Q: What does r²SCAN give for Fe2NiAl (space group Immm)?
A: The n(Fe 3d) per atom summed over filled states is 6.7, the Fe 3d-band center vs. EF (occupied states) is -2.71 eV, the n(Ni 3d) per atom summed over filled states is 8.9, the Ni 3d-band center vs. EF (occupied states) is -2.44 eV, the n(Al 3p) per atom summed over filled states is 2.6 and the Al 3p-band center vs. EF (occupied states) is -4.04 eV.

Q: What does r²SCAN give for Zr2TiNiPd3As4 (space group Pm)?
A: The n(Zr 4d) per atom summed over filled states is 3.1, the Zr 4d-band center vs. EF (occupied states) is -2.93 eV, the n(Ti 3d) per atom summed over filled states is 2.9, the Ti 3d-band center vs. EF (occupied states) is -2.25 eV, the n(Ni 3d) per atom summed over filled states is 8.9 and the Ni 3d-band center vs. EF (occupied states) is -2.08 eV.

Q: What does r²SCAN give for PtFe3As8 (space group P2/m, no. 10)?
A: The n(As 4p) per atom summed over filled states is 3.4 and the As 4p-band center vs. EF (occupied states) is -3.73 eV.

Q: What does r²SCAN give for ordered Zr0.25Ti0.75 (space group Cmcm, no. 63)?
A: The n(Zr 4d) per atom summed over filled states is 3.3, the Zr 4d-band center vs. EF (occupied states) is -1.74 eV, the n(Ti 3d) per atom summed over filled states is 2.9 and the Ti 3d-band center vs. EF (occupied states) is -1.34 eV.

Q: What does r²SCAN give for GaCo8Zr3 (space group P3m1, no. 156)?
A: The n(Ga 4p) per atom summed over filled states is 2.7 and the Ga 4p-band center vs. EF (occupied states) is -3.53 eV.

Q: What does r²SCAN give for In2ZrSc5 (space group Pbam, no. 55)?
A: The n(In 5p) per atom summed over filled states is 2.8 and the In 5p-band center vs. EF (occupied states) is -2.05 eV.

Q: What does r2SCAN+rVV10 give for SnHgRb2Br6 (space group R-3, no. 148)?
A: The n(Rb 4p) per atom summed over filled states is 6.0, the DOS-weighted average of E − E_VBM over occupied Rb 4p states is -10.71 eV, the n(Hg 5d) per atom summed over filled states is 10, the DOS-weighted average of E − E_VBM over occupied Hg 5d states is -6.71 eV, the n(Sn 5s) per atom summed over filled states is 1.9 and the DOS-weighted average of E − E_VBM over occupied Sn 5s states is -5.45 eV.

Task: estimate the r²SCAN result for AgPtNb6 (space group Pm-3, no. 200).
Answer: n(Nb 4d) per atom summed over filled states 4.3, Nb 4d-band center vs. EF (occupied states) -2.13 eV, n(Pt 5d) per atom summed over filled states 8.7, Pt 5d-band center vs. EF (occupied states) -4.42 eV, n(Ag 4d) per atom summed over filled states 9.6 and Ag 4d-band center vs. EF (occupied states) -5.69 eV

Q: What does r2SCAN+rVV10 give for C5H6NO7V3 (space group P2_1, no. 4)?
A: The n(N 2p) per atom summed over filled states is 2.8, the DOS-weighted average of E − E_VBM over occupied N 2p states is -7.46 eV, the n(H 1s) per atom summed over filled states is 0.6, the DOS-weighted average of E − E_VBM over occupied H 1s states is -7.38 eV, the n(V 3d) per atom summed over filled states is 3.0 and the DOS-weighted average of E − E_VBM over occupied V 3d states is -4.37 eV.

Q: What does r²SCAN give for AgIr3La6 (space group P2_1/m, no. 11)?
A: The n(Ag 4d) per atom summed over filled states is 9.8 and the Ag 4d-band center vs. EF (occupied states) is -5.14 eV.

Task: estimate the r²SCAN result for MnZrSi (space group Pnma, no. 62).
Answer: n(Zr 4d) per atom summed over filled states 3.2, Zr 4d-band center vs. EF (occupied states) -2.19 eV, n(Mn 3d) per atom summed over filled states 5.7, Mn 3d-band center vs. EF (occupied states) -2.85 eV, n(Si 3p) per atom summed over filled states 3.3 and Si 3p-band center vs. EF (occupied states) -3.21 eV

Q: What does r²SCAN give for Y2RhPtSi4 (space group Amm2)?
A: The n(Y 4d) per atom summed over filled states is 2.2, the Y 4d-band center vs. EF (occupied states) is -2.70 eV, the n(Rh 4d) per atom summed over filled states is 8.4, the Rh 4d-band center vs. EF (occupied states) is -3.46 eV, the n(Pt 5d) per atom summed over filled states is 8.9 and the Pt 5d-band center vs. EF (occupied states) is -4.81 eV.